Computed values

DFT-r2SCAN predicts that NiPt₄Cu₃ (space group I4/mmm, #139) has a ⟨V_Bader⟩(Ni) of 9.9 Å3, a ⟨V_Bader⟩(Pt) of 16.8 Å3 and a ⟨V_Bader⟩(Cu) of 10.0 Å3.